Computed values

* α-quartz SiO2(0001) with 9.7 geminal silanols per nm², then modified (OH replaced by F: 6.3 per nm²), recoil ejection of SiF2 from the surface, 17.77 eV of recoil energy imparted along the outward normal to the entire SiF₂ moiety, attached via 2 Si–O bonds with its Si lying 1.28 Å beneath the topmost atom, 1.44 nm² simulation cell, 0 K, single run: r2SCAN molecular dynamics (remark: may be off, as the trajectory didn't conserve energy well) local moment μ(SiF₂) (within atomic spheres, t = 278.23 fs) 0.00 μB, local moment μ(SiF₂) (within atomic spheres, t = 344.23 fs) 0.00 μB